Li4Nb3Mn3Te2O16 (Cm), -1.2% uniaxial strain along [010] by DFT-PBE (remark: not the ground state) -> cell volume per atom 13 Å³ per atom
HfTaSi2 (P4/mmm) by DFT-PBEsol -> elastic stiffness coefficient c13 41.13 GPa, elastic stiffness coefficient c33 367.9 GPa, elastic stiffness coefficient c44 26.92 GPa, Poisson's ratio (Hill) 0.323, vL (polycrystal) 4.809 km s⁻¹, transverse sound velocity vt of the polycrystalline aggregate 2.460 km s⁻¹